Simulation summary

Compound & Space group & System & Method & Theoretical largest gap near E$_{F}$ [eV] & Theoretical energy gap between occupied and unoccupied states [eV] \\
\hline
orthorhombic ZnSiN2 & Pna21 & Pb substituting for Si, 1 in 8 & DD-r²SCANH & 4.350 & 4.350 \\
BaSrTl$_{2}$I$_{6}$ & R3, no. 146 & - & HSE & 4.354 & 4.354 \\